Calculated properties

According to PBEsol, La2TiMn3B4 in C222, orthorhombic has a formation energy from the elements of -0.2 eV/atom.
At the HISS level, Ni3AuSn2Sb in P1, triclinic shows an atomic volume of 17 Å3/atom.
At the r²SCAN level, Ti3Ga2N(001) in P4_132, cubic (10.2 Å slab) shows a surface energy per unit area of 2.2 J m⁻².
According to r2SCAN+rVV10, Sr3Al2Ge2(010) in Immm, orthorhombic (9.6 Å slab) has an E_vac − EF of 3.3 eV.
According to LDA, In4AlN5 in Cm, monoclinic (remark: doubtful: it includes the strain energy of another functional's geometry) has a formation energy from the elements of -0.5 eV/atom.
At the LDA level, Cl incorporated on the O sublattice in Ca4Bi2O in I4/mmm, tetragonal (1-in-5 replacement) (remark: doubtful: it includes the strain energy of another functional's geometry) shows a substitutional energy of 3.5 eV.
According to LDA, Se substituting for S (site 4 of 6) in TlSbP2S6 in P21 (1 in 24) (remark: doubtful: it includes the strain energy of another functional's geometry) has a substitutional energy of 0.5 eV.
According to LDA, TiAgAl2(110) in P4mm, tetragonal (8.4 Å slab) has an E_vac − EF of 4.3 eV.
At the LDA level, La2RhNiB2N2 in P-4m2, tetragonal (remark: doubtful: it includes the strain energy of another functional's geometry) shows a formation energy from the elements of -1.2 eV/atom.
According to r2SCAN+SOC, Ba substituting for La (12-fold site) in La5Cu2Bi in I4/mcm (1 in 20) (remark: doubtful: the cells may differ in a second way, such as a distortion that only some of them made, so their differences needn't come from the stated change) has a mean density of states in a window of roughly ±0.4 eV centred on EF of 1.048 states/eV per atom.
According to PBEsol, a neutral Y monovacancy in Ca5Mg4Y in P4/mmm, tetragonal (40-atom simulation cell) has a mean density of states in a window of roughly ±0.4 eV centred on EF of 1.046 states/eV per atom.
At the PBEsol level, Nb2Co3Ir3 in Fmmm shows a theoretical bandgap energy of 0.0 eV.
At the r²SCAN level, a neutral Sc vacancy in LaSc2NO2 in P-3m1 (24-atom cell) shows an average displacement of first-nearest-neighbor atoms away from the defect site of 0.172 Å and a maximum host-atom displacement of 0.212 Å.
According to HSE12s, Rb2CrCl4(100) in I4/mmm, tetragonal (9.9 Å slab) has a total magnetic moment per atom of 0.6 μB per atom.
At the HISS level, V3W(110) in Fm-3m, cubic (6.4 Å slab) shows an E_vac − EF of 5.1 eV.
According to PBEsol, Y3IrAg2(10-10) in P-3m1, trigonal (8.6 Å slab) has a surface energy per unit area of 1.2 J m⁻².
According to CAM-B3LYP, a neutral interstitial Ne atom in CaInVF6 in P312, trigonal (27-atom simulation cell) has a theoretical HOMO-LUMO energy gap ΔEHL of 6.647 eV, a total spin moment per cell of 6 Bohr magnetons and a highest spin magnetic moment among all atomic sites of 1.632 Bohr magnetons.
According to r2SCAN+rVV10, Pb substituting for Co (12-fold site) in Co2Al5 in P63/mmc (1 in 8) has a mean density of states in a window of roughly ±0.4 eV centred on EF of 0.362 states/eV per atom.
At the PBEsol level, a neutral Ga vacancy in Pt2CuGa in I4/mmm (32-atom cell) shows a mean density of states in a window of roughly ±0.4 eV centred on EF of 0.321 states/eV per atom.
At the PBEsol level, FeBi2(101) in I4/mcm, tetragonal (8.7 Å slab) shows a mean nearest-neighbour (NN) spacing of 2.622 Å, a slab thickness d between the centres of the outermost atoms of 7.061 Å and a shortest interatomic contact of 2.388 Å.
According to HISS, Ba3Ag4Sn2(010) in C2/m, monoclinic (4.8 Å slab) has a theoretical bandgap energy of 0.0 eV.
According to LDA, Sn substituting for Ti (site 2 of 4) in ZrTiN2 in P4mm (25% Sn) has a mean density of states in a window of roughly ±0.4 eV centred on EF of 0.389 states/eV per atom.
According to SG4, a (100)-oriented slab of BaPdSn3 (approximately 10 Å thick, with Au on the outermost Pd sites) has an E_vac − EF of 3.6 eV.
According to MACE-MPA-0 (machine-learned potential), a neutral Hf vacancy in HfFe4Pd in F-43m (24-atom cell, from the pure elements) has a defect formation energy of 4.4 eV.
According to r²SCAN, Br substituting for Cl (site 1 of 2) in Na2PbMnCl6 in R3 (1 in 24) has a substitutional energy of 0.4 eV.
According to PBEsol, HfO2(100) in Pmn2_1, orthorhombic (6.8 Å slab) has an electron affinity of 2.2 eV. Measurements on HfO2 (phase not stated) find an electron affinity of 2.5 eV.
At the B3PW91 level, Ba2Sn3S8 in C2/m, monoclinic shows a theoretical widest DOS gap near the Fermi level EF of 2.335 eV and a theoretical HOMO-LUMO energy gap ΔEHL of 2.335 eV.
At the PBEsol+D3(BJ) level, a neutral Mg interstitial in MgZn2S3 in P63mc (36-atom cell, from the pure elements) (remark: doubtful: it includes the strain energy of another functional's geometry) shows a defect formation energy of 1.6 eV.
According to PBEsol, a neutral Ge vacancy (site 5 of 6) in Ge2SSe in P3m1 (48-atom cell) has an average displacement of first-nearest-neighbor atoms away from the defect site of -0.009 Å and a maximum host-atom displacement of 0.353 Å.
At the MACE-MPA-0 (machine-learned potential) level, Nb8B3C in C2/m, monoclinic shows a K0 of 217 GPa.
According to HSE06@PBE, tetragonal AgGaS2 has a theoretical bandgap energy of 2.2 eV. As measured, it has a band gap of 2.75 eV (chalcopyrite).
At the r²SCAN level, Br substituting for Se in Sn4SeTe3 in Cmmm (1 in 4) shows a substitutional energy of 0.2 eV.